monoclinic CuCdGaS3 in Cm by DFT-r2SCAN (remark: signs depend on the cell's orientation) => piezoelectric modulus d31 -0.3 pC/N, piezoelectric modulus d32 0.3 pC/N, piezoelectric modulus d33 0.1 pC/N, piezoelectric modulus d35 -3.9 pC/N